compound  space group  theory  result  measured
russellite Bi2WO6  -  HSEsol  calculated band gap Eg 3.24 eV  -
YTeBr  Pnma  r2SCAN+rVV10  D_calc 5.21 g/cm^3; decomposition energy (negative if stable) 48 meV atom⁻¹; atomisation energy per atom 4.61 eV per atom  -
Hf3CoIrCuInSb2  P3m1  r2SCAN  mean atomic volume 19.6 Å³/atom  -
LaWO4Cl  P21/c  r2SCAN  D_calc 6.20 g/cm^3; decomposition energy (negative if stable) -21 meV atom⁻¹; atomisation energy per atom 6.40 eV per atom  -
palladium platinum scandium oxide (PdPt3Sc4O14)  C2/m  r2SCAN  formation enthalpy -2.04 eV per atom  -
CaTa4O11  P6322  r2SCAN  magnetic moment 0.00 Bohr magnetons per atom  -
bismuth iron fluoride (BiFeF4)  P4/nnc  HSE06  calculated smallest direct gap 3.21 eV; calculated band-gap energy (incl. SOC) 2.73 eV  -
tungsten oxide (WO3)  P4/nmm  HSE06  calculated band gap Eg 1.76 eV  WO3 (P21/c): band gap 2.7 eV